First-principles data

alpha-V$_{2}$O$_{5}$ (space group Pmmn), +3% shear strain between [001] and [010] by r2SCAN meta-GGA → CBM effective mass 2.76 m₀